Simulation summary

HSE06 (relaxed in HSE06) run on intact N2 molecule in the interstitial space of amorphous In–Ga–Zn oxide (In/Ga/Zn = 3/1/1), mean over sites beside voids, Fermi level at the conduction band minimum, against N2 gas (remark: a learned potential made the glass; not checked against measurements; without dispersion) finished: formation energy of the defect in the 0 charge state = 1.21 eV
r2SCAN run on an interstitial O2 molecule in amorphous InGaZnO4 of low density (5.53 g/cm³), at a site beside a void where it rests at charge 0 as a triplet O2 molecule, with O bonded to no metal, and O bonded to Zn at 2.38 Å, Fermi level at the conduction band minimum, against O2 gas (remark: a learned potential made the glass; not checked against measurements, and a related check on crystals missed; without dispersion; one site in one model; in a larger cell the conduction band may take its electrons) finished: formation energy of the defect in the -1 charge state = 0.27 eV
optB88-vdW//rev-vdW-DF2 run on Hf/N-terminated HfN(100) with adsorbed CH2CH (remark: the same calculation in rev-vdW-DF2 missed its lab check; the program warned about an electronic state) finished: E_f (vs. CH4(g), H2(g)) = 1.84 eV
DD-PBE0 run on N dopant at the O site of amorphous In-Ga-O with cation ratio In:Ga = 2:1, at an O site originally bonded to Ga at 1.87 Å, Ga at 1.92 Å, In at 2.24 Å, Fermi level at the conduction band minimum, against ½N2 and ½O2 (remark: a learned potential made the glass; not checked against measurements, and a related check on crystals missed; a single hole may be bound too weakly; one site in one model; may include the glass's own relaxation) finished: formation energy of the defect in the 0 charge state = 4.89 eV
RPBE//rev-vdW-DF2 run on PH2 adsorbed on the Si-terminated (112) surface of tetragonal MoSi2 (remark: the same calculation in rev-vdW-DF2 missed its lab check) finished: E_f (vs. PH3(g), H2(g)) = -0.62 eV
rev-vdW-DF2 run on CH3NC(CH3)NC on Ir(111) (remark: this method missed its lab check) finished: formation energy w.r.t. CH4(g) + NH3(g) + H2(g) = 3.84 eV
optB88-vdW//rev-vdW-DF2 run on CH3CH2CH2C adsorbed on N/Ti-terminated TiN(100) (remark: the same calculation in rev-vdW-DF2 missed its lab check) finished: E_f (vs. CH4(g), H2(g)) = 3.97 eV
rev-vdW-DF2 run on Rh(CH2CHCH2) adsorbed on Rh(211) (remark: this method missed its lab check) finished: E_form (ref. Rh(s), CH4(g), H2(g)) = 1.78 eV
HSE06 run on V_O defect in the interface region of a-La2O3 on a-HfO2, 3.5 Å into the amorphous La2O3 from interface 2, at a site bonded to 4 La, Fermi level at the VBM of amorphous La2O3, against O2 molecules (remark: one site in one model; a lower electronic state wasn't relaxed; includes a wider rearrangement of the stack; not converged with the cell's size; not checked against measurements) finished: formation energy, charge state 0 = 6.10 eV
r2SCAN+rVV10//rev-vdW-DF2 run on adsorbed cyclo-CCHCHCHCH on the (10-11) surface of ruthenium (remark: the same calculation in rev-vdW-DF2 missed its lab check) finished: E_f (vs. CH4(g), H2(g)) = 4.46 eV
DD-PBE0 run on interstitial fluorine in amorphous indium gallium zinc oxide (In:Ga:Zn = 3:2:1), at a site where it rests at charge -1 as a fluoride ion, with F bonded to Ga at 2.04 Å, Zn at 2.22 Å, In at 2.26 Å, Fermi level at the conduction band minimum, against ½F2 (remark: a learned potential made the glass; not checked against measurements; one site in one model) finished: formation energy of the defect in the -1 charge state = -3.50 eV
HISS run on O interstitial in amorphous In2O3, at a site where it rests at charge 0 as a peroxide ion, with O bonded to In at 2.12 Å, In at 2.20 Å, and O bonded to In at 2.17 Å, In at 2.21 Å, Fermi level at the conduction band minimum, against ½O2 (remark: a learned potential made the glass; not checked against measurements, and a related check on crystals missed; one site in one model) finished: formation energy of the defect in the 0 charge state = 0.92 eV, formation energy of the defect in the -2 charge state = -0.33 eV